clean Cu(100) surface, HfCl4 adsorbed on a full inhibitor layer of (dimethylamino)trimethylsilane (bound by SiMe3(NMe2) → SiC5H14N* + ½ H2; 2.0 per nm²), less one molecule per cell,, cell footprint 1.01 nm²
functional: r2SCAN+rVV10
shortest distance from the molecule's Cl to the surface's Cu: 2.45 angstrom
shortest distance from the molecule's Hf to the surface's Cu: 2.42 angstrom
h(Hf) of the precursor above the uppermost heavy atom of the unperturbed layer: -2.5 angstrom
net charge of the adsorbed molecule by Bader charge analysis: -0.54 e

Cu2O(100) with 5.6 bridging OH per nm² (a model of copper's native oxide), HfCl4 adsorbed on a full inhibitor layer of (dimethylamino)trimethylsilane (bound by SiMe3(NMe2) + H* → SiC3H9* + C2H7N; 2.8 per nm²), less one molecule per cell,, 1.43 nm² cell
functional: r2SCAN+rVV10
shortest distance from the molecule's Cl to the surface's Cu: 2.27 angstrom
shortest distance from the molecule's Hf to the surface's O: 1.99 angstrom
h(Hf) of the precursor above the uppermost heavy atom of the unperturbed layer: -0.6 angstrom
net charge of the adsorbed molecule by Bader charge analysis: -0.11 e